{"compound": "O8 Pb1 Si2 Sn1", "space_group": "C2/m", "system": "cell parameters taken from SnGeSi2O8", "method": "HSE06", "calculated band gap [eV]": 4.39}
{"compound": "Ag1 Ga1 Se4 Zn2", "space_group": "I-42m", "system": "-1.2% uniaxial strain parallel to [110]", "method": "HSE06", "calculated band gap [eV]": 1.81}
{"compound": "Ag2 Ca3 Ge1", "space_group": "P4/mmm", "method": "r2SCAN", "calculated band gap [eV]": 0.00}
{"compound": "RbGaGeBr2Cl4", "space_group": "C2", "method": "PBEsol+D3(BJ)", "calculated band gap [eV]": 2.46}